DFT results

r2SCAN+rVV10 run on Bi2Ge2Se5 [P-3m1] finished: formation energy = -0.3 eV per atom
r2SCAN meta-GGA run on Sc2Ti2O7 [Fd-3m, No. 227] finished: formation energy = -3.5 eV per atom
r2SCAN+rVV10 run on La4HgTe3 [Pm-3m, No. 221] finished: formation energy = -1.5 eV per atom
r2SCAN meta-GGA run on Ba2IrO5 [Pnma, No. 62] finished: formation energy = -2.1 eV per atom
r2SCAN+rVV10 run on Y3Te2S [P-3m1, No. 164] finished: formation energy = -1.8 eV per atom
r2SCAN meta-GGA run on YRu2O6 [P-31m, No. 162] finished: formation energy = -1.9 eV per atom
r2SCAN meta-GGA run on Na2MgSn [P63/mmc] finished: formation energy = -0.3 eV per atom
HSE06 hybrid DFT run on yttrium oxyselenide [P-3m1, No. 164] finished: formation energy = -3.3 eV per atom
r2SCAN+rVV10 run on Dy2O2IBr [P4mm, No. 99] finished: formation energy = -3.2 eV per atom
r2SCAN meta-GGA run on CsCl-type MgPd finished: formation energy = -0.7 eV per atom
r2SCAN meta-GGA run on rock-salt cerium monosulfide finished: formation energy = -2.3 eV per atom [expt.: formation enthalpy -459.4 kJ/mol (298 K)]
r2SCAN meta-GGA run on Ca2VO3 [P-3m1, No. 164] finished: formation energy = -2.9 eV per atom
r2SCAN meta-GGA run on FeCo4Ni8 [I4/m, No. 87] finished: formation energy = 0.0 eV per atom
r2SCAN meta-GGA run on BaGaAlO4 [C2, No. 5] finished: formation energy = -2.9 eV per atom
r2SCANh run on BaBiO2(NO3) [Cm] finished: formation energy = -1.5 eV per atom
r2SCANh run on ZnAlPS [R3m, No. 160] finished: formation energy = -0.9 eV per atom
DFT (PBEsol) run on CaNb2Tc3 [P4/mmm, No. 123] finished: formation energy = 0.1 eV per atom
r2SCAN+rVV10 run on Rb2InTe2 [P2_1/c, No. 14] finished: formation energy = -1.0 eV per atom
r2SCAN+rVV10 run on InAsTe3 [R3m, No. 160] finished: formation energy = -0.2 eV per atom
r2SCAN meta-GGA run on BaP3 [C2/m, No. 12] finished: formation energy = -0.8 eV per atom
vdW-DF-cx run on Sr2PtGa [R3m, No. 160] finished: formation energy = -0.7 eV per atom
HSE06 hybrid DFT run on SrLa3MgAlO8 [Amm2, No. 38] finished: formation energy = -3.3 eV per atom
HSE06+D3 run on K4HgAs2 [R-3m] finished: formation energy = -0.5 eV per atom
r2SCAN meta-GGA run on ZnTi4N3 [Cmcm, No. 63] finished: formation energy = -1.6 eV per atom